Ba5Si2N6 in No. 15 by DFT (r2SCAN) => Ba 5p orbital occupancy per atom 5.9, centre of gravity of the occupied Ba 5p states with respect to the top of the valence band -12.44 eV, Si 3p orbital occupancy per atom 1.2, centre of gravity of the occupied Si 3p states with respect to the top of the valence band -3.56 eV, N 2p orbital occupancy per atom 4.6, centre of gravity of the occupied N 2p states with respect to the top of the valence band -1.78 eV
AuRuTa2 in No. 139 by DFT (r2SCAN) => Ta 5d orbital occupancy per atom 4.0, centre of gravity of the occupied Ta 5d states with respect to the Fermi energy -2.53 eV, Ru 4d orbital occupancy per atom 7.3, centre of gravity of the occupied Ru 4d states with respect to the Fermi energy -2.57 eV, Au 5d orbital occupancy per atom 9.4, centre of gravity of the occupied Au 5d states with respect to the Fermi energy -5.99 eV